DFT results

We ran DD-RSH-CAM on Be on In's site in InAlP2 (space group P-4m2) (remark: this method missed its lab check) and found that its most positive stable charge is 0.00 e and its lowest stable defect charge state is -1 e.
When Fe at an interstitial site in rhombohedral Sb2Te3 is calculated with HSE06 (remark: a lower state may be missing; a further charge may be stable; this method missed its lab check), the most positive stable charge is 2 e and the lowest stable defect charge state is 0.00 e.
When a Ti dopant on a Ga site in Ga7AlAs8 (space group F-43m) (ordered alloy, 24g, As×4 at 2.46 Å on average) is calculated with HSE06 (remark: this method missed its lab check), the most positive stable charge is 1 e and the lowest stable defect charge state is -1 e.
When Br on S's site in zinc-blende ZnS (space group F-43m) is calculated with HSE06 (remark: this method missed its lab check), the most positive stable charge is 1 e and the lowest stable defect charge state is 0.00 e.
We ran DD-RSH-CAM on a P dopant on an O site in zircon-type HfSiO4 (remark: a further charge may be stable; this method missed its lab check) and found that its most positive stable charge is 7 e.
When a Re dopant on a Ca site in fluorite CaF2 is calculated with r2SCAN with HSE06 band edges (remark: a further charge may be stable; the carriers may be the host's own; a charge may not be stable), the most positive stable charge is 4 e.
We ran DD-RSH-CAM on an Er dopant on a Pb site in galena (PbS) (remark: a further charge may be stable; this method missed its lab check) and found that its most positive stable charge is 1 e and its lowest stable defect charge state is 0.00 e.
We ran r2SCAN with HSE06 band edges on Re on Zn's site in MgZn3Se4 (space group P-43m) (an ordered alloy) (remark: a further charge may be stable; a charge may not be stable) and found that its most positive stable charge is 3 e.